First-principles data

We ran DFT (r2SCAN) on Cu2SiO3 (Immm) and found that its ΔHf is -1.63 eV atom⁻¹.
We ran r²SCANh on wurtzite gallium arsenide (No. 186) and found that its ΔHf is -0.47 eV atom⁻¹. In the lab, GaAs (F-43m) shows a formation enthalpy of -71 kJ/mol, or -0.368 eV/atom (298 K).
When the (110) surface of RaNbO3 (Pm-3m) is calculated with r²SCAN+rVV10, the γ_surf is 1.69 J/m².
When the (11-20) surface of rhombohedral SrSnF6 (No. 148) (against: CdTe) is calculated with band alignment (HSE06, as a correction to r²SCAN+rVV10), the ΔEc relative to CdTe (HSE06, most stable surface) is 0.11 eV, the Ev(CdTe) − Ev (HSE06, lowest-energy facet) is 5.65 eV and the barrier height min(Φe, Φh) from CdTe at the HSE06 level is 0.11 eV.
We ran r²SCAN+rVV10 on triclinic Ca2CuCl5 (No. 2) and found that its ΔHf is -2.22 eV atom⁻¹.
We ran r²SCAN+rVV10 on CsNaSe2 (Pmc21) and found that its ΔHf is -1.05 eV atom⁻¹.
When monoclinic GeTa2O6 (No. 9) is calculated with r²SCAN+rVV10, the ΔHf is -2.73 eV atom⁻¹.
When hexagonal InRe3N6 (No. 182) is calculated with DFT (r2SCAN), the bulk modulus B0 is 206 GPa.
When an oxygen interstitial defect in tetragonal Nb2WSi2 (No. 127) is calculated with DFT (r2SCAN), the binding energy of an extra oxygen atom to the host lattice is 1.48 eV, the change in cell volume induced by one extra oxygen atom is 6.9 Å3 and the M_tot(host cell + one O atom) − M_tot(host cell) is 0.00 Bohr magnetons.
We ran hybrid DFT (HSE06) on half-Heusler ZrNiGe and found that its computed band gap is 0.82 eV.
We ran DFT (r2SCAN) on tetragonal CaNi2Si2 (No. 139) and found that its volumetric mass density is 4.69 g/cm³, its decomposition energy ΔEd (compound minus competing phases) is -39 meV atom⁻¹, its E_coh is 4.80 eV atom⁻¹ and its density of states at the Fermi level is 0.54 per eV per atom.
We ran r²SCAN+rVV10 on trigonal CsAuIn2S4 (No. 164) (elements: metals) and found that its minimum site-exchange energy of two unlike atoms is 2.25 eV.
When tetragonal Fe3Ni4Al (No. 139) is calculated with DFT (r2SCAN), the net magnetic moment μ is 1.37 μB/atom.
When PbF3 (P2/c) is calculated with HSE06+D3, the computed Eg (direct) is 3.57 eV, the computed Eg^SOC is 3.38 eV, the volumetric mass density is 7.86 g/cm³ and the decomposition energy ΔEd (compound minus competing phases) is 7 meV atom⁻¹.
When the (10-12) surface of trigonal ZnAl2 (No. 164) is calculated with DFT (r2SCAN), the γ_surf is 0.80 J/m².
When rhombohedral BiAlO3 (No. 148) is calculated with DFT (r2SCAN), the net magnetic moment μ is 0.00 μB/atom.